Computed values

CuBr, sheet, on the lattice of CuI by LDA -> ionization potential 5.4 eV